Compound & Space group & System & Theory & Result \\
\hline
SrPS$_{3}$ & P2$_{1}$/c & Sb substituting for S (site 1 of 3), 1-in-24 replacement & r²SCAN+D4 & total magnetization of the cell 1 μB; max. atomic spin moment m$_{s}$ 0.279 μB \\
ZrPS & P4/nmm & (100) facet, 7.1 Å thin film & DFT-PBEsol & average DOS within approximately ±0.2 eV of the Fermi level 0.339 states/eV per atom \\
lanthanum indium oxide (La$_{3}$InO) & R$\bar{3}$m & Ge substituting for In, 1-in-7 replacement & DFT-r2SCAN & unit-cell edge length a 7.166 Å; c-axis length 8.778 Å; ⟨d$_{NN}$⟩ (dopant site, 12-fold coordination) 3.532 Å; volumetric strain based on volume per atom -1.036 % \\
CoPtCu5 & Cm & - & MACE-MPA-0 (machine-learned potential) & cell volume per atom 12.6 Å³ per atom \\